Crystal, Symmetry, Theory, Remark, Mixing energy relative to Ag2CdSiS4 and Au2CdSiS4 in the I-42m structure [meV per atom]
AgAuCdSiS4, I-4, r²SCAN, doubtful: the cell and its end members may not have kept one structure, -0.524